First-principles data

When cubic Co27Mn26Y (Pm-3m, cubic) is calculated with DFT (r2SCAN), the density is 8.16 g/cm³, the energy above competing phases is 99 meV/atom, the cohesive energy is 4.08 eV/atom and the states at Fermi level is 0.78 per eV per atom.